Compound & Symmetry & Functional & Result \\
\hline
AgPu2O8 & C2/m & r2SCAN & nearest neighbours (Pu–O) 1.80 Å; nearest neighbours (Ag–O) 2.07 Å \\
Sr2In2Sn3 & C2/m & r2SCAN & nearest neighbours (Sn–Sn) 2.94 Å; nearest neighbours (In–Sn) 2.99 Å; nearest neighbours (Sr–In) 3.45 Å \\